With LDA+SOC, we obtain for tetragonal RhAl$_{2}$Cu$_{2}$ (No. 83) (SL with (m, n) = (1, 1)) a density of states within about 0.4 eV of the Fermi level of 0.382 states/eV per atom.